DFT results

[rev-vdW-DF2] clean Mo(110), band of the rock of CH3 bonded to N (the 3rd highest in wavenumber of 4 such; one mode per cell) at the reacting site before the step NMe2* → MeN=CH2* + H* (earlier: NMe2 is adsorbed alone), simulation cell of 1.1 nm² (remark: not checked against measurements): infrared intensity per cell for polarization perpendicular to the surface = 0.0 km/mol
[GGA-PBEsol] α-cristobalite SiO2(101) surface with 4.9 single silanol groups per nm², band of the Si-O stretch of O bonded to Ir and Si (mixed with the rock of CH2 bonded to two C; 2 modes per cell) at the reacting site after the step O-H* + Ir(EtCp)(cod) → O-Ir(cod)* + EtCpH (cod = 1,5-cyclooctadiene), simulation cell of 1.6 nm² (remark: another conformer than in r2SCAN+rVV10; the product may have lower forms): ⟨d⟩ of the stretching bonds = 1.605 Å
[LAK on r²SCAN geometries] AlN:C (P6₃mc) with [C] = 6.7×10²⁰ cm⁻³ (1.39% of Al sites), dopants neutral and periodically arranged, cell fixed at undoped r2SCAN, Wyckoff site symmetry m, no SOC (remark: not checked against measurements; another form is close in energy, and other methods may prefer it): calculated mean position of the lowest impurity band in the minority spin channel within the gap above E_VBM = 1.05 eV, calculated minimum energy of the lowest spin-minority impurity band in the band gap, measured from the valence band maximum = 1.04 eV, calculated minority-spin lowest impurity band in the gap, top above the valence band maximum = 1.06 eV, occupation of the lowest in-gap minority-spin impurity band = 100 %, C weight of the lowest minority-spin impurity band in the band gap = 0.0 %, fraction of the lowest minority-spin in-gap impurity band localized on the neighbors of C = 69 %
[r²SCAN ΔSCF] amorphous indium gallium oxide with an atomic In:Ga ratio of 1:5, Ga atom (neighbours O at 1.80, 1.80, 1.82 and 1.90 Å; nearest metal Ga at 2.82 Å; 3.75 Å from the defect) at an O vacancy (charge +2; the missing O was bonded to 4 Ga; nearest metals Ga at 2.2 Å, Ga at 2.3 Å, Ga at 3.1 Å, Ga at 3.1 Å and Ga at 3.1 Å) (remark: not checked against measurements; a learned potential made the glass; includes a lasting rearrangement of the glass; without the cell's charged background, about 0.2 eV higher per unit of positive charge): E_B(Ga 2p) − ⟨E_B(Ga 2p, defect-free film)⟩ = -0.60 eV
[HSE] baddeleyite-type HfO2, Y–Sn complex (Y_Hf–Sn_Hf), charge +1, spin 1, about C1 symmetry, nucleus: Y with 7 O at 2.20 to 2.38 Å, part of the defect, 2.25 Å from the atom with the most spin: net unpaired spin inside the atomic Voronoi polyhedron = 0.005 electrons, local p-channel spin population (PAW-sphere projection) = 0.008 electrons, f-projected spin magnetization within the atom's PAW sphere = 0.002 electrons
[HSE] m-ZrO2, Pt atom occupying a Zr lattice site (Pt_Zr), charge +2, spin 1, about C1 symmetry, nucleus: O with 3 Zr at 2.05 to 2.20 Å, 2.76 Å from the atom with the most spin (remark: a lower, rearranged state exists; the sign means little, as η is near 1): nuclear quadrupole coupling constant of ¹⁷O = 1.18 MHz, quadrupolar asymmetry parameter η_Q = 0.99
[r²SCAN] amorphous oxide with a metal composition of In:Ga:Zn = 1:4:1, O atom (bonded to 1 In, 1 Ga and 1 Zn; 3.00 Å from the defect) at an O vacancy (charge 0; the missing O was bonded to 1 In and 2 Ga; nearest metals Ga at 1.3 Å, In at 1.9 Å, Ga at 2.0 Å, Zn at 3.3 Å and Ga at 3.4 Å) (remark: not checked against measurements; a learned potential made the glass; with the core hole its sign may differ): initial-state chemical shift of the O 1s binding energy from its mean in the defect-free film = -0.22 eV, defect-induced initial-state shift in the O 1s binding energy of the same atom = -0.04 eV
[DD-r²SCAN] beta-Ga2O3 (C2/m, monoclinic), Sn–Li complex (Sn_Ga–Li_Ga), ground-state structure at each charge state q (remark: the supercell may bias an open shell's anisotropy; not checked against measurements): lowest eigenvalue of the elastic dipole tensor in charge state 0 (positive for lattice expansion) = 8.0 eV, intermediate eigenvalue of the elastic dipole tensor in charge state 0 (positive for lattice expansion) = 11.1 eV, highest principal component of the elastic dipole tensor, P_max (charge state 0, positive for expansion of the host) = 12.6 eV
[PBEsol on HSE06 geometries] C (Fd-3m), Ge on C's site next to O on C's site, charge -1, spin 1/2, about C1 symmetry, nucleus: C with 4 C at 1.53 to 1.55 Å, 2.32 Å from the atom with the most spin: ¹³C isotropic hyperfine parameter a_iso = 21.8 MHz, ¹³C anisotropic hyperfine parameter b (A∥ = a + 2b) = 1.95 MHz, net unpaired spin inside the atomic Voronoi polyhedron = 0.019 electrons
[r²SCAN] rutile (TiO2), Mo atom occupying a Ti lattice site (Mo_Ti), charge +2, atom: O with 1 Mo at 1.84 Å and 2 Ti at 2.10 to 2.12 Å, 1.8 Å from the defect: O Bader charge q (ground state) = -1.08 e, Δq_Bader(O) relative to the pristine bulk = 0.09 e
[DD-RSH-CAM] zinc-blende GaP (F-43m), Pt on Ga's site (remark: spin-orbit coupling matters here, and is left out; less sure for a partly filled d or f shell): (+1/0) defect level above the top of the valence band = 0.57 eV, (+1/0) defect level below the bottom of the conduction band = 1.74 eV, (0/-1) defect level above the top of the valence band = 0.88 eV, (0/-1) defect level below the bottom of the conduction band = 1.43 eV, (-1/-2) defect level above the top of the valence band = 1.65 eV, (-1/-2) defect level below the bottom of the conduction band = 0.66 eV
[r²SCAN+rVV10//rev-vdW-DF2] dissociation of SiI3OCH3* into SiI2OCH3* and I* on the Si-terminated HfSi(210) surface (lattice parameters b < c < a) (remark: the same calculation in rev-vdW-DF2 missed its lab check; an adsorbate has partly split; it probably has a faster way to split): forward activation barrier from the adsorbed reactant = 0.08 eV